{"compound": "F-terminated Ge(100)-(2×1) (one F per dimer atom)", "system": "etch step (*Ge)2(*GeF)GeF + H2O(g) → (*Ge)2GeF(OH) + *GeHF (H2O breaking the Ge-Ge dimer bond), lateral cell size: 1.28 nm²", "method": "r2SCAN+rVV10", "remark": "its k-points omit Γ, so the gap may be too wide", "theoretical HOMO–LUMO gap of the thin slab before the step, including surface states [eV]": 1.35, "theoretical gap between the highest occupied and lowest unoccupied levels of the thin slab with adsorbed products, including surface states [eV]": 1.39}
{"compound": "single-silanol-terminated (101) surface of α-cristobalite SiO2 with a hydroxyl density of 4.9 nm⁻²", "system": "etch step (*O)SiF3 + HCOOH(g) → *OH + SiF3(OCHO)(g) (HCOOH breaking the last Si-O back bond; once the site has reacted with 2 HF), lateral cell size: 1.63 nm²", "method": "HSE06-D3(BJ)//r2SCAN+rVV10", "theoretical HOMO–LUMO gap of the thin slab before the step, including surface states [eV]": 7.73, "HOMO level of the slab before the etch step (E_vac = 0) [eV]": -9.20, "E_LUMO (slab, before reaction, vs. vacuum) [eV]": -1.47, "theoretical electronic band gap of the thin slab model at the end of the step, including surface states, with any evolved gas removed [eV]": 7.49, "highest occupied orbital energy ε_HOMO of the slab relative to E_vac (post-step, any volatile product removed) [eV]": -8.87, "bottom of the slab's unoccupied states relative to vacuum at the end of the step, with any evolved gas removed [eV]": -1.38}